[DFT (LDA)] Ga2PSb (space group R-3m), on the lattice of In2PSb (remark: doubtful): D(E_F) = 0.548 states/eV per atom, mean magnitude of the group velocity on the Fermi surface = 9.731 10⁵ m/s
[DFT (LDA)] beta-BaZn2As2 (space group I4/mmm): D(E_F) = 0.047 states/eV per atom
[rSCAN] Bi2SbSe3 (space group #164) (remark: doubtful): D(E_F) = 0.469 states/eV per atom
[rev-vdW-DF2] intermetallic Mg3Al4 (space group #12), (001)-plane biaxial strain: +1%: D(E_F) = 0.387 states/eV per atom
[DFT-PBEsol] magnesium iron telluride (MgFeTe2) (space group #115) (remark: not the ground state): D(E_F) = 1.567 states/eV per atom, mean magnitude of the group velocity on the Fermi surface = 0.665 10⁵ m/s, spin polarization P close to the Fermi level = -91.83 %, maximum local spin moment = 3.217 Bohr magnetons
[DFT (r2SCAN)] Pb2BiVO6 (space group P4/mmm), at 12 GPa (remark: not the ground state; doubtful): D(E_F) = 0.220 states/eV per atom
[TPSS] hafnium cobalt palladium silicide (HfCoPdSi2) (space group #119): D(E_F) = 0.595 states/eV per atom
[DFT-PBEsol] L12 AuCu3 (remark: doubtful): D(E_F) = 0.300 states/eV per atom, mean magnitude of the group velocity on the Fermi surface = 8.687 10⁵ m/s
[DFT-PBEsol] platinum nickel silicide (PtNiSi) (space group #194), under an applied pressure of 10 GPa: D(E_F) = 0.503 states/eV per atom
[PBE+D3(BJ)] NbMoSe3S (space group #156): D(E_F) = 0.486 states/eV per atom
[MS2] mercury telluride (HgTe) (space group #225), in the unit cell of PbTe: D(E_F) = 0.791 states/eV per atom, mean magnitude of the group velocity on the Fermi surface = 5.893 10⁵ m/s
[LAK] rocksalt TaC: D(E_F) = 0.302 states/eV per atom, mean magnitude of the group velocity on the Fermi surface = 10.50 10⁵ m/s